Calculated properties

| Crystal | Space group | System | Functional | Remark | Result |
|---|---|---|---|---|---|
| diamond cubic Si | - | substitutional In neighboring the C interstitial, charge -1, Cs symmetry, atom: the defect's C, with 3 Si as neighbours | DFT (r2SCAN) | - | single-atom (Einstein) wavenumber (stiffest axis, with all other atoms held) 1014 cm-1; single-atom (Einstein) wavenumber (middle axis, with all other atoms held) 702 cm-1; single-atom (Einstein) wavenumber (softest axis, with all other atoms held) 198 cm-1 |
| neutral Be atom interacting with a neutral Xe atom in vacuum | - | lowest-energy state found, with respect to the isolated atoms | scalar-relativistic r2SCAN | not checked against measurements | interaction energy (0.4 Å apart) 895.3 eV; interaction energy (0.45 Å apart) 671.6 eV; interaction energy (0.5 Å apart) 512.1 eV; interaction energy (0.6 Å apart) 306.8 eV; interaction energy (0.7 Å apart) 190.8 eV; interaction energy (0.8 Å apart) 124.7 eV |
| cubic InP | F-43m, cubic | In vacancy, charge -2, spin 1/2, about C3v symmetry, nucleus: P with 3 In at 2.56 Å, with the most spin | hybrid DFT (HSE06) | - | net spin on the atom (in its Voronoi cell) 0.751 electrons; net s spin on the atom (in its PAW sphere) 0.022 electrons; net p spin on the atom (in its PAW sphere) 0.373 electrons; net d spin on the atom (in its PAW sphere) -0.001 electrons |
| model 4 of SiO2 on polar 4H-SiC surfaces | - | added Cl atom (bonded to 1 C at 1.79 Å; 0.9 Å into the amorphous SiO2 from the interface at the Si face (0001) of 4H-SiC) at a C dangling bond (backed by three C, a C on a Si site of the top layer) with added Cl (charge 0; at the interface at the Si face (0001) of 4H-SiC) in a stack | r2SCAN ΔSCF on HSE06 geometries | atoms' shifts narrowly missed their lab check; one small model of the interface | core-level Cl 2p3/2 binding energy (from the valence band maximum of 4H-SiC, calibrated to one measured line) 197.64 eV |
| neutral Be atom interacting with a neutral Ca atom in vacuum | - | lowest-energy state found, with respect to the isolated atoms | scalar-relativistic LDA | not checked against measurements | interaction energy (1.3 Å apart) 8.562 eV; interaction energy (1.4 Å apart) 6.412 eV; interaction energy (1.5 Å apart) 4.934 eV; interaction energy (1.6 Å apart) 3.827 eV; interaction energy (1.8 Å apart) 2.267 eV; interaction energy (2 Å apart) 1.354 eV |
| neutral Sr atom interacting with a neutral In atom in vacuum | - | lowest state found, head-on (180° c.m. scattering), c.m. energies | scalar-relativistic LDA | not checked against measurements | distance of closest approach (at 1000 eV) 0.686 Å; distance of closest approach (at 3000 eV) 0.4827 Å |
| transition structure for Mo(CH3O)(OH)Cl3 formation by gas-phase addition of CH3OH to MoOCl3 | - | doublet reaction channel | ωB97X-D3(BJ) | - | H-O distance (breaking bond) 1.31 Å; H-O Mayer bond order (breaking bond) 0.33; Mo-O distance (forming bond) 2.07 Å; Mo-O Mayer bond order (forming bond) 0.61; H-O distance (forming bond) 1.15 Å; H-O Mayer bond order (forming bond) 0.56 |
| the gas-phase ion-pair formation e⁻ + CuCl(CNMe) → Cu(CNMe)⁺ + Cl⁻ + e⁻ | - | CNMe: methyl isocyanide | CCSD(T)//ωB97X-D3(BJ) | not checked against measurements | thermochemical threshold energy at 0 K 7.21 eV |